Calculated properties

Compound, System, Theory, Remark, Result
amorphous In-Ga oxide (In:Ga = 1:2), "O atom (neighbours Ga at 1.80 Å (which has 4 O), In at 2.10 Å (5 O), In at 2.31 Å (6 O)), defect-free, quenched sample 8, 1 eV broadening, energy scale calibrated to ZnO's measured peak", r2SCAN with half a core hole, not checked against measurements; a learned potential made the glass, "O K-edge absorption cross section at the 1st of 3 peaks 0.99 Mb; σ_peak (O K-edge, 2nd of 3 peaks) 1.13 Mb; O K-edge XANES peak cross-section (peak 3 of 3) 0.53 Mb"
amorphous indium-zinc oxide (1:1 In:Zn), "O atom (neighbours Zn at 1.95 Å (which has 4 O), Zn at 2.00 Å (5 O), In at 2.20 Å (6 O), In at 2.35 Å (6 O)), defect-free quenched configuration #6, spectral broadening 1 eV, measured ZnO peak used as the energy calibration standard", r2SCAN with a full core hole, not checked against measurements; a learned potential made the glass, "O K-edge absorption cross section at the 1st of 3 peaks 1.21 Mb; σ_peak (O K-edge, 2nd of 3 peaks) 0.62 Mb; O K-edge XANES peak cross-section (peak 3 of 3) 0.50 Mb"
non-crystalline In–Ga–Zn oxide with [In]:[Ga]:[Zn] = 2:3:1, "O atom (neighbours Ga at 1.82 Å (which has 4 O), Ga at 1.85 Å (5 O), Zn at 1.94 Å (4 O)), defect-free quenched configuration #3, spectral broadening 1 eV, measured ZnO peak used as the energy calibration standard", r2SCAN with a full core hole, not checked against measurements; a learned potential made the glass, "O K-edge absorption cross section at the 1st of 2 peaks 1.23 Mb; σ_peak (O K-edge, 2nd of 2 peaks) 0.43 Mb"
non-crystalline In–Ga–Zn oxide with [In]:[Ga]:[Zn] = 1:4:1, "O atom (neighbours Ga at 1.84 Å (which has 4 O), Ga at 1.87 Å (4 O), Ga at 1.88 Å (4 O); 2.55 Å from the defect) at an O vacancy (charge 0; the missing O was bonded to 3 Ga; nearest metals Ga at 1.4 Å, Ga at 1.7 Å, Ga at 2.4 Å, Ga at 3.5 Å and In at 3.6 Å), 1 eV broadening, energies calibrated against the measured ZnO peak", r2SCAN with half a core hole, not checked against measurements; a learned potential made the glass, height of the only peak in the O K-edge absorption cross-section 1.32 Mb
reduced-density amorphous InGaZnO₄ (ρ = 4.75 g cm⁻³), "O atom (neighbours Zn at 1.98 Å (which has 4 O), Zn at 2.06 Å (5 O), In at 2.10 Å (5 O), In at 2.16 Å (5 O)), defect-free quenched configuration #6, spectral broadening 1 eV, measured ZnO peak used as the energy calibration standard", LAK with a full core hole on r2SCAN geometries, not checked against measurements; a learned potential made the glass, "O K-edge absorption cross section at the 1st of 3 peaks 0.95 Mb; σ_peak (O K-edge, 2nd of 3 peaks) 0.68 Mb; O K-edge XANES peak cross-section (peak 3 of 3) 0.58 Mb"
amorphous gallium-zinc oxide (2:1 Ga:Zn), "O atom (neighbours Ga at 1.81 Å (which has 4 O), Ga at 1.84 Å (5 O), Zn at 2.06 Å (4 O)), defect-free quenched configuration #8, spectral broadening 1 eV, measured ZnO peak used as the energy calibration standard", r2SCAN with a full core hole, not checked against measurements; a learned potential made the glass, "O K-edge absorption cross section at the 1st of 2 peaks 1.13 Mb; σ_peak (O K-edge, 2nd of 2 peaks) 1.15 Mb"
amorphous indium-zinc oxide (5:1 In:Zn), "O atom (neighbours In at 2.13 Å (which has 5 O), In at 2.21 Å (5 O), In at 2.22 Å (6 O), In at 2.23 Å (6 O)), defect-free quenched configuration #7, spectral broadening 1 eV, measured ZnO peak used as the energy calibration standard", r2SCAN with half a core hole, not checked against measurements; a learned potential made the glass, "O K-edge absorption cross section at the 1st of 2 peaks 1.39 Mb; σ_peak (O K-edge, 2nd of 2 peaks) 0.93 Mb"
non-crystalline In–Ga–Zn oxide with [In]:[Ga]:[Zn] = 1:3:6, "O atom (neighbours Ga at 1.86 Å (which has 4 O), Ga at 1.89 Å (4 O), In at 2.17 Å (7 O); 3.36 Å from the defect) at an O vacancy (charge +2; the missing O was bonded to 1 Ga and 2 Zn; nearest metals Zn at 2.3 Å, Zn at 2.4 Å, Zn at 2.9 Å, Ga at 3.0 Å and Ga at 3.1 Å), 1 eV broadening, energies calibrated against the measured ZnO peak", r2SCAN with half a core hole, not checked against measurements; a learned potential made the glass; includes a lasting rearrangement of the glass, "O K-edge absorption cross section at the 1st of 3 peaks 1.43 Mb; σ_peak (O K-edge, 2nd of 3 peaks) 1.15 Mb; O K-edge XANES peak cross-section (peak 3 of 3) 0.46 Mb"
non-crystalline In–Ga–Zn oxide with [In]:[Ga]:[Zn] = 5:1:6, "O atom (neighbours In at 2.16 Å (which has 5 O), In at 2.19 Å (6 O), In at 2.25 Å (6 O), In at 2.26 Å (6 O)), defect-free quenched configuration #6, spectral broadening 1 eV, measured ZnO peak used as the energy calibration standard", r2SCAN with half a core hole, not checked against measurements; a learned potential made the glass, "O K-edge absorption cross section at the 1st of 2 peaks 1.11 Mb; σ_peak (O K-edge, 2nd of 2 peaks) 1.36 Mb"
amorphous indium-zinc oxide (2:1 In:Zn), "O atom (neighbours In at 2.15 Å (which has 6 O), In at 2.17 Å (5 O), In at 2.28 Å (6 O), In at 2.37 Å (5 O); 2.5 Å from the defect) at an O vacancy (charge +2; the missing O was bonded to 3 In; nearest metals In at 2.3 Å, In at 2.7 Å, In at 2.8 Å, Zn at 2.9 Å and Zn at 3.0 Å), 1 eV broadening, energies calibrated against the measured ZnO peak", LAK with a full core hole on r2SCAN geometries, not checked against measurements; a learned potential made the glass; includes a lasting rearrangement of the glass, "O K-edge absorption cross section at the 1st of 3 peaks 0.89 Mb; σ_peak (O K-edge, 2nd of 3 peaks) 0.63 Mb; O K-edge XANES peak cross-section (peak 3 of 3) 0.78 Mb"
amorphous Ga-Zn oxide (Ga:Zn = 1:5), "O atom (neighbours Zn at 1.87 Å (which has 4 O), Zn at 2.00 Å (4 O), Zn at 2.04 Å (4 O), Zn at 2.05 Å (4 O)), defect-free, quenched sample 7, 1 eV broadening, energy scale calibrated to ZnO's measured peak", LAK with a full core hole on r2SCAN geometries, not checked against measurements; a learned potential made the glass, "O K-edge absorption cross section at the 1st of 4 peaks 0.88 Mb; σ_peak (O K-edge, 2nd of 4 peaks) 0.78 Mb; O K-edge XANES peak cross-section (peak 3 of 4) 0.59 Mb; peak absorption cross section σ_peak at the oxygen K edge (4th peak out of 4) 0.63 Mb"
amorphous Ga-Zn oxide (Ga:Zn = 5:1), "O atom (neighbours Ga at 1.82 Å (which has 4 O), Ga at 1.83 Å (4 O), Zn at 2.11 Å (5 O); 2.65 Å from the defect) at an O vacancy (charge +2; the missing O was bonded to 3 Ga; nearest metals Ga at 2.3 Å, Ga at 2.3 Å, Ga at 2.6 Å, Ga at 2.8 Å and Ga at 3.5 Å), 1 eV broadening, energy scale calibrated to ZnO's measured peak", r2SCAN with half a core hole, not checked against measurements; a learned potential made the glass, "O K-edge absorption cross section at the 1st of 3 peaks 1.09 Mb; σ_peak (O K-edge, 2nd of 3 peaks) 0.98 Mb; O K-edge XANES peak cross-section (peak 3 of 3) 0.75 Mb"
amorphous In-Ga-Zn oxide (In:Ga:Zn = 3:2:1), "O atom (neighbours Ga at 2.00 Å (which has 5 O), In at 2.06 Å (6 O), In at 2.11 Å (6 O), In at 2.20 Å (6 O)), defect-free, quenched sample 2, 1 eV broadening, energy scale calibrated to ZnO's measured peak", LAK with a full core hole on r2SCAN geometries, not checked against measurements; a learned potential made the glass, "O K-edge absorption cross section at the 1st of 2 peaks 0.84 Mb; σ_peak (O K-edge, 2nd of 2 peaks) 0.85 Mb"
amorphous indium-gallium oxide (3:1 In:Ga), "mean spectrum of 64 random O atoms, defect-free, 1 eV broadening, energy axis calibrated against the measured ZnO peak", r2SCAN with half a core hole, not checked against measurements; a learned potential made the glass, "O K-edge absorption cross section at the 1st of 2 peaks 0.98 Mb; σ_peak (O K-edge, 2nd of 2 peaks) 0.86 Mb"
non-crystalline In–Ga–Zn oxide with [In]:[Ga]:[Zn] = 4:1:1, "O atom (neighbours Ga at 1.85 Å (which has 4 O), In at 2.02 Å (5 O), In at 2.09 Å (5 O)), lower-energy rearrangement of defect-free quenched sample 6, with a broadening of 1 eV, photon energies calibrated to the peak measured for ZnO", r2SCAN with half a core hole, not checked against measurements; a learned potential made the glass, "O K-edge absorption cross section at the 1st of 4 peaks 0.75 Mb; σ_peak (O K-edge, 2nd of 4 peaks) 1.08 Mb; O K-edge XANES peak cross-section (peak 3 of 4) 1.07 Mb; peak absorption cross section σ_peak at the oxygen K edge (4th peak out of 4) 0.37 Mb"
amorphous-phase Ga₂O₃, "O atom (neighbours Ga at 1.90 Å (which has 5 O), Ga at 1.90 Å (5 O), Ga at 1.95 Å (6 O)), defect-free quenched configuration #8, spectral broadening 1 eV, measured ZnO peak used as the energy calibration standard", LAK with a full core hole on r2SCAN geometries, not checked against measurements; a learned potential made the glass, "O K-edge absorption cross section at the 1st of 2 peaks 1.12 Mb; σ_peak (O K-edge, 2nd of 2 peaks) 0.83 Mb"
non-crystalline In–Ga–Zn oxide with [In]:[Ga]:[Zn] = 2:1:3, "O atom (neighbours Zn at 2.08 Å (which has 4 O), In at 2.11 Å (4 O), In at 2.11 Å (5 O), In at 2.35 Å (6 O); 1.98 Å from the defect) at an O vacancy (charge +2; the missing O was bonded to 2 In and 2 Zn; nearest metals Zn at 2.1 Å, In at 2.3 Å, In at 2.3 Å, Zn at 2.4 Å and Zn at 3.5 Å), 1 eV broadening, energies calibrated against the measured ZnO peak", r2SCAN with a full core hole, not checked against measurements; a learned potential made the glass, "O K-edge absorption cross section at the 1st of 4 peaks 0.92 Mb; σ_peak (O K-edge, 2nd of 4 peaks) 0.74 Mb; O K-edge XANES peak cross-section (peak 3 of 4) 0.61 Mb; peak absorption cross section σ_peak at the oxygen K edge (4th peak out of 4) 0.51 Mb"
non-crystalline In–Ga–Zn oxide with [In]:[Ga]:[Zn] = 3:1:2, "O atom (neighbours In at 2.09 Å (which has 5 O), In at 2.15 Å (7 O), Zn at 2.17 Å (5 O), In at 2.18 Å (5 O)), defect-free quenched configuration #7, spectral broadening 1 eV, measured ZnO peak used as the energy calibration standard", LAK with a full core hole on r2SCAN geometries, not checked against measurements; a learned potential made the glass, "O K-edge absorption cross section at the 1st of 3 peaks 1.22 Mb; σ_peak (O K-edge, 2nd of 3 peaks) 0.63 Mb; O K-edge XANES peak cross-section (peak 3 of 3) 0.79 Mb"
amorphous gallium-zinc oxide (1:2 Ga:Zn), "O atom (neighbours Ga at 1.86 Å (which has 4 O), Zn at 1.88 Å (4 O), Zn at 2.00 Å (4 O)), defect-free quenched configuration #2, spectral broadening 1 eV, measured ZnO peak used as the energy calibration standard", r2SCAN with half a core hole, not checked against measurements; a learned potential made the glass, "O K-edge absorption cross section at the 1st of 2 peaks 1.31 Mb; σ_peak (O K-edge, 2nd of 2 peaks) 0.54 Mb"
amorphous indium-zinc oxide (1:2 In:Zn), "O atom (neighbours Zn at 1.92 Å (which has 4 O), Zn at 1.93 Å (4 O), In at 2.25 Å (5 O), In at 2.58 Å (6 O)), defect-free quenched configuration #4, spectral broadening 1 eV, measured ZnO peak used as the energy calibration standard", r2SCAN with a full core hole, not checked against measurements; a learned potential made the glass, "O K-edge absorption cross section at the 1st of 3 peaks 0.88 Mb; σ_peak (O K-edge, 2nd of 3 peaks) 0.52 Mb; O K-edge XANES peak cross-section (peak 3 of 3) 0.50 Mb"
amorphous indium-zinc oxide (1:5 In:Zn), "O atom (neighbours Zn at 1.90 Å (which has 3 O), Zn at 1.98 Å (4 O), Zn at 2.02 Å (4 O), In at 2.44 Å (6 O); 2.45 Å from the defect) at an O vacancy (charge +2; the missing O was bonded to 4 Zn; nearest metals Zn at 2.0 Å, Zn at 2.1 Å, Zn at 2.3 Å, Zn at 2.5 Å and Zn at 3.3 Å), 1 eV broadening, energies calibrated against the measured ZnO peak", r2SCAN with a full core hole, not checked against measurements; a learned potential made the glass; includes a lasting rearrangement of the glass, "O K-edge absorption cross section at the 1st of 3 peaks 0.87 Mb; σ_peak (O K-edge, 2nd of 3 peaks) 0.96 Mb; O K-edge XANES peak cross-section (peak 3 of 3) 0.36 Mb"